DFT results

GGA-PBEsol run on ZrNbCu2Si4 (space group No. 99) finished: formation energy = -0.6 eV atom⁻¹